Computed values

Ca$_{2}$PdAl$_{3}$ (No. 194), strontium atom occupying a calcium lattice site ($\mathrm{Sr_{Ca}}$), 1 in 12
functional: PET-OMAD-S (machine-learned potential)
substitution energy: 0.42 eV